The reaction O-H* + B(NMe2)3 → O-B(NMe2)2* + HNMe2 (first ligand exchange) on α-cristobalite SiO2(101) with a single-silanol density of 4.9 nm⁻² (lateral cell size 1.63 nm²) was studied in transition-state theory on rev-vdW-DF2//r2SCAN+rVV10 (remark: r2SCAN+rVV10 missed its lab check on barriers; a lower path may exist), where its log10 of the rate constant of crossing the barrier in s⁻¹ (from the adsorbed state, 100 °C) equals 5.1, its log10 of the rate constant of crossing the barrier in s⁻¹ (from the adsorbed state, 200 °C) equals 6.6, its log10 of the rate constant of crossing the barrier in s⁻¹ (from the adsorbed state, 300 °C) equals 7.6 and its log10 of the rate constant of crossing the barrier in s⁻¹ (from the adsorbed state, 400 °C) equals 8.3.